{"compound": "Nb5WMn4(101) surface", "space_group": "P4/mmm, tetragonal", "system": "thickness t = 6.0 Å", "method": "GGA-PBEsol", "remark": "doubtful: the cells may be in different spin or electronic states, so their differences needn't come from the stated change", "avg. NN distance rNN [Å]": 2.472, "smallest interatomic separation [Å]": 2.408}
{"compound": "BeCdSSe(11-20) surface", "space_group": "P3m1, trigonal", "system": "thickness t = 13.3 Å", "method": "PBEsol+D3(BJ)", "electron affinity [eV]": 3.73}
{"compound": "Ir2CoAl4(0001) surface", "space_group": "R-3m, rhombohedral", "system": "thickness t = 19.9 Å", "method": "r²SCAN", "surface formation energy [J m-2]": 1.62}
{"compound": "Ba5As2P", "space_group": "Ama2, orthorhombic", "method": "PET-MAD-S 1.6 (machine-learned potential)", "maximum phonon frequency at Γ (simulation cell) [cm⁻¹]": 195.3}